First-principles data

Q: What does r2SCAN give for MnRhAs2 (Pmc21)?
A: The average volume per atom is 15.9 Å³ per atom.

Task: estimate the r2SCAN result for MgPt2In4 (R-3m).
Answer: average volume per atom 22.9 Å³ per atom

Task: estimate the r2SCAN result for LaAg5Ga2 (Immm).
Answer: average volume per atom 20.1 Å³ per atom

Q: What does r2SCAN give for Ca2Ni4RhGe3 (P-4m2)?
A: The average volume per atom is 15.9 Å³ per atom.

Q: What does r2SCAN give for Ti6NS2 (C2/m)?
A: The average volume per atom is 13.6 Å³ per atom.

Task: estimate the r2SCAN+rVV10 result for Ag3Br2Cl4 (C2/m).
Answer: average volume per atom 25.2 Å³ per atom

Task: estimate the r2SCAN result for SrBi(BO3)2 (C2/c).
Answer: average volume per atom 13.3 Å³ per atom

Q: What does r2SCAN give for YPdPtIn (P-6m2)?
A: The average volume per atom is 20.2 Å³ per atom.

Task: estimate the r2SCAN result for LaYCo4P4 (P4/mmm).
Answer: average volume per atom 14.8 Å³ per atom

Q: What does r2SCAN give for Zr4VN4 (I4/m)?
A: The average volume per atom is 12.7 Å³ per atom.

Q: What does r2SCAN give for Cs2PtPa3O12 (R-3m)?
A: The average volume per atom is 19.4 Å³ per atom.

Q: What does r2SCAN+U give for CaY2MoO6 (P1)?
A: The average volume per atom is 13.7 Å³ per atom.

Q: What does r2SCAN give for Sr4InGe3 (Pmm2)?
A: The average volume per atom is 30.7 Å³ per atom.

Q: What does r2SCAN give for Ni3IrGe2 (Pmc21)?
A: The average volume per atom is 12.4 Å³ per atom.

Task: estimate the r2SCAN+U result for K2NaUCl6 (P21/c).
Answer: average volume per atom 29.7 Å³ per atom

Q: What does r2SCAN give for V5Ru2Ir (I4/mmm)?
A: The average volume per atom is 13.4 Å³ per atom.

Task: estimate the r2SCAN result for MgVPt14 (P4/mmm).
Answer: average volume per atom 15.1 Å³ per atom

Q: What does r2SCAN give for V2Co3Ru (Cmmm)?
A: The average volume per atom is 11.9 Å³ per atom.

Q: What does r2SCAN give for La2Mg6Sn3 (P-62m)?
A: The average volume per atom is 26.5 Å³ per atom.

Q: What does r2SCAN give for Pt2AlSn4 (R-3m)?
A: The average volume per atom is 21.9 Å³ per atom.

Task: estimate the r2SCAN result for BaAg(CO3)2 (C2/c).
Answer: average volume per atom 12.9 Å³ per atom

Task: estimate the r2SCAN+rVV10 result for Tl2PdI2Cl2 (Pmm2).
Answer: average volume per atom 34.4 Å³ per atom

Task: estimate the r2SCAN+rVV10 result for SrAl2SiS6 (C2/c).
Answer: average volume per atom 24.6 Å³ per atom

Q: What does r2SCAN+rVV10 give for Rb3PmSb2Te6 (C2/m)?
A: The average volume per atom is 37.5 Å³ per atom.